First-principles data

## InGaZnO₄ (amorphous, low density, 4.75 g/cm³), Ga atom (bonded to 4 O; 3.17 Å from the defect) at interstitial H (charge -1; as H on metal; nearest metals Ga at 1.5 Å, In at 3.0 Å, Ga at 3.2 Å, Ga at 3.4 Å and Ga at 3.5 Å)
HSE06 on r2SCAN geometries results
remark: such values missed their lab check; a learned potential made the glass; usually not the lowest form at this charge
⁷¹Ga quadrupolar coupling constant C_Q: 24.4 MHz